Calculated properties

| formula | system | theory | remark | desorption energy of the gas-phase product [eV] |
|---|---|---|---|---|
| α-cristobalite SiO2(101) with 4.9 single silanols per nm² | etch step (*CH2)(*O)2SiF + HF(g) + HF(g) → (*CH2)(*O)SiF2 + *OH + HF(g) (HF breaking the Si-O back bond, with a second HF as the proton's relay; CH2 in place of one of the site's O neighbours), 1.63 nm² cell | HSE06-D3(BJ)//r2SCAN+rVV10 with a CCSD(T) cluster correction | not checked against measurements; a better way to the gas may need less | 0.48 |